DFT results

r2SCAN+rVV10 predicts that the reaction Ge-Se + HF → Ge-F + H-Se of one molecule with one Ge-Se bond in GeSe2 with an amorphous structure (in the transition-state structure for one 2.56 Å bond of the attacked GeSe2 unit, selected for a low-energy TS, the leaving Se bridging 2 Ge at an angle of 111°) (remark: a learned potential made the glass; other bonds change too) has an imaginary wavenumber with the rest of the glass held still of 9 cm-1, a distance from the attacked Ge to the leaving Se of 4.04 Å, a distance from the attacked Ge to the molecule's F of 2.99 Å, a distance from the molecule's F to the transferred H of 0.98 Å and a distance from the leaving Se to the transferred H of 2.03 Å.

PBEsol predicts that the band of the antisymmetric deformation of CH3 bonded to Si (6 modes per cell) at the reacting site after the step N-H* + SiMe3(NMe2) → N-SiMe3* + HNMe2 on β-Si3N4(10-10) with 4.5 NH2/nm² and 4.5 NH/nm² (A_cell = 1.3 nm²) (remark: not checked against measurements; the product may have lower forms; rough, from few k-points) has an infrared intensity (per cell, summed over both in-plane directions) of 16 km/mol.

HSE06 on r2SCAN+rVV10 geometries predicts that 2H-phase MoS2 (P63/mmc) with 4.17% Os-for-Mo substitution (dopant concentration 7.7×10²⁰ cm⁻³) (bulk layered material, dopants in the neutral charge state, periodically repeated, pristine-host r2SCAN+rVV10 cell, C2v (mm2) point symmetry at the dopant site, without SOC) (remark: not checked against measurements) has a shift on doping of the lowest level into which the conduction band edge splits of -0.184 eV, a spectral weight of the lowest level into which the conduction band edge splits of 22 %, a shift on doping of the second-lowest level into which the conduction band edge splits of -0.008 eV, a spectral weight of the second-lowest level into which the conduction band edge splits of 62 %, a shift on doping of the third-lowest level into which the conduction band edge splits of 0.276 eV and a spectral weight of the third-lowest level into which the conduction band edge splits of 8 %.

r²SCAN gives a N–N defect pair (NO–NO) in HfO2 [Pca2_1] (lowest-energy configuration for each charge state) (remark: the spin is unsure; not checked against measurements) a relaxation volume (charge +2, Fermi level at the valence band top) of 7.2 Å³, a relaxation volume (charge +2, Fermi level at the conduction band bottom) of 10.8 Å³, a slope of the formation energy with tensile biaxial strain in the (001) plane (charge +2, Fermi level at the valence band top) of -100 meV/% and a slope of the formation energy with tensile strain under uniaxial stress along [100] (charge +2, Fermi level at the valence band top) of -21 meV/%.

r²SCAN gives BP:Si (F-43m, [Si] = 1.3×10²¹ cm⁻³, 3.12% of the B sublattice) (neutral dopants on a regular lattice, r2SCAN cell of the dopant-free crystal, SOC off) (remark: not checked against measurements) a Fermi level above the conduction band edge of 0.299 eV.

PBEsol on rescaled r2SCAN geometries gives an isolated 1.1 nm thick (001) slab of ZrSi2 [Cmcm] (thickness of 6 atomic planes) (remark: not checked against measurements) an excess energy over the bulk crystal (0 K) of 0.321 eV/atom and an excess energy per nominal surface area (0 K) of 1.71 J/m².

HSE06 gives the H-decorated V_O near the interface of SiO2 on Si0.75Ge0.25(001) strained to match Si (depth in a-SiO2 = 1.8 Å, relative to interface 1) (remark: one site in one model; its depth differs with its charge) a net spin moment (charge state 0) of 1 μB, a length of the H atom's shortest bond, to Si (charge state 0) of 1.460 Å, an intrinsic atomic orbital (IAO) charge of the H atom (charge state 0) of -0.19 e and a largest Hirshfeld spin of one atom, on Si (charge state 0) of 0.56 μB.

r2SCAN+rVV10 on rescaled r2SCAN geometries predicts that interstitial I in TiSi2 [Fddd] (I takes a site of Si and pushes that atom out, under 1 bar each of HI and H2, if no compound forms) (remark: not checked against measurements; the small cell strains the interstitial, raising its energy) has a log10 of the solubility in I atoms per host atom (100 °C) of -69.5, a log10 of the solubility in I atoms per host atom (400 °C) of -41.1 and a log10 of the solubility in I atoms per host atom (800 °C) of -27.8.

HSE06 predicts that Ag at the Sn position (AgSn) in cassiterite (SnO2) (charge 0, spin 1/2, about C2h symmetry, nucleus: Sn with 6 O at 2.02 to 2.07 Å, 3.21 Å from the atom with the most spin, mean of 2 alike) (remark: the isotropic part lacks core polarization) has an isotropic ¹¹⁹Sn hyperfine coupling a of 168 MHz and an axial ¹¹⁹Sn hyperfine coupling b (A∥ = a + 2b) of -3.42 MHz.

optB88-vdW//rev-vdW-DF2 gives dissociation of adsorbed Al(CH2CHCH2) into adsorbed Al and adsorbed CH2CHCH2 on Al-terminated NiAl(100) (remark: this method puts whole depositions too far uphill) a reaction energy (each species adsorbed separately) of -0.92 eV.

HSE06 on r2SCAN geometries predicts that an O atom (bonded to 1 In, 1 Ga and 1 Zn; 3.92 Å from the defect) at interstitial H (charge +1; as a hydroxyl; nearest metals Zn at 2.4 Å, Zn at 2.5 Å, In at 2.6 Å, Ga at 2.6 Å and Ga at 2.8 Å) in non-crystalline In–Ga–Zn oxide with [In]:[Ga]:[Zn] = 4:1:1 (remark: such values missed their lab check; a learned potential made the glass) has a quadrupole coupling C_Q of ¹⁷O of 5.42 MHz.

optB88-vdW//rev-vdW-DF2 predicts that the reaction Hf(cyclo[CCHCHCHCH])Cp(NH)Cl* → Hf(cyclo[CCHCHCHCH])Cp(NH)* + Cl* on Hf/N-terminated HfN(100) (remark: this method puts whole depositions too far uphill) has a reaction energy (each species adsorbed separately) of -0.43 eV.

r2SCAN ΔSCF on r2SCAN+rVV10 geometries gives a surface Si atom (bonded to 3 O, and to O of the adsorbate; 1.5 Å below the adsorbate-free surface's top heavy atom) beside reacted atomic O (turned into H2NO (with NH2 from the slab, on Si)) on (101)-oriented α-cristobalite SiO2 with 4.9 × 10¹⁴ surface NH2 groups/cm² (adsorbate coverage of 0.61 per nm²) (remark: its lab check passed, but had no case like this; one of several forms of this termination; the surface is metastable, as it has a lower form; other products may be lower) a core-level Si 2p3/2 binding energy (from the vacuum level of the adsorbate-free surface, calibrated to one measured line) of 107.03 eV, a core-level Si 2p3/2 binding-energy shift (relative to the substrate's own line) of 0.01 eV, an initial-state part of the Si 2p3/2 shift (relative to the substrate's own line) of -0.03 eV and a final-state (screening) part of the Si 2p3/2 shift (relative to the substrate's own line) of 0.04 eV.

HSE06 on r2SCAN geometries predicts that Zn2SnO4 (P4122) doped to 1.5×10²¹ cm⁻³ with Cl on the O sublattice (3.12% of sites) (periodic array of neutral dopants, site beside 3 Zn and 1 Sn, at the undoped r2SCAN lattice, site symmetry 1, no SOC) (remark: not checked against measurements) has a Fermi level above the conduction band edge (undoped host with as many electrons in jellium) of 1.439 eV.

ωB97M-V/SMD//B3LYP-D4 with no outer waters predicts that the aqueous species Sb(H2PO4)(OH)5⁻ (octahedral, singlet, ligand bound by 1 phosphoryl O, protonated at phosphoryl O ×2; ligand, in any protonation state: phosphate) has a Wiberg bond order from Sb to the ligand's phosphoryl O of 0.44, a lowest Wiberg bond order from Sb to hydroxide of 0.54 and a highest Wiberg bond order from Sb to hydroxide of 0.61.

optB88-vdW//rev-vdW-DF2 gives the reaction Ti(N(CH3)2)3(Cp)* → Ti(N(CH3)2)3* + (Cp)* on N/Ti-terminated TiN(100) (remark: the same calculation in rev-vdW-DF2 missed its lab check; the saddle is mainly another motion than the bond's breaking) an activation barrier from the adsorbed reactant of 0.56 eV and an energy of the transition state relative to the gas-phase reactant of -0.82 eV.